Simulation summary

Rb3K3MnBr8 (space group R-3m) was studied in HSE06, where its maximum absolute local magnetic moment on Mn (atomic-sphere integration) equals 4.61 μB.
CaAuBi (space group R3m) was studied in r2SCAN+rVV10, where its ħω_p (intraband, unscreened) equals 2.07 eV, its first (lowest) plasmon energy equals 11.84 eV, its total solar absorptance of an opaque surface equals 53 %, its luminous transmittance T_lum for a 10 nm thin film equals 25 %, its energy width ΔE of the hyperbolic window equals 0.00 eV and its mean imaginary part of the interband dielectric function from 800 to 2500 nm equals 17.
Ti4FeCo (space group P4/mmm, no. 123) was studied in r2SCAN, where its shortest Ti–Fe distance equals 2.57 Å and its shortest Ti–Co distance equals 2.59 Å.
Within r2SCAN+rVV10, Ca2PbAlF9 (space group P-1, no. 2) is found to have a first-order pressure coefficient of the electronic gap of 19.6 meV/GPa, a calculated band-gap deformation potential dE_g/d ln V of -1.35 eV, a calculated direct band gap deformation potential ∂E_g,dir/∂ln V of -1.35 eV and a bulk modulus B of 68.8 GPa.
Within r2SCAN, Sr2Rh4PtSn3 (space group P-4m2, no. 115) is found to have a bulk resistivity times mean free path along the axis where the product is largest of 30.1 ×10⁻¹⁶ Ω m².
Within r2SCAN, La2MgCu4Zn3 (space group P-4m2) is found to have an ε_1 at 633 nm of -9.1 and an imaginary relative permittivity (2nk) at 633 nm of 9.6.
PbS2O3 (space group Pbca, no. 61) was studied in r2SCAN+rVV10, where its shortest S–O distance equals 1.47 Å, its NN S–S separation equals 2.05 Å and its shortest Pb–O distance equals 2.64 Å.
ScMg2In3 (space group P-1, no. 2) was studied in r2SCAN, where its mean Bader atomic volume of scandium equals 14.1 Å³, its mean Bader atomic volume of magnesium equals 9.8 Å³ and its mean Bader atomic volume of indium equals 34.3 Å³.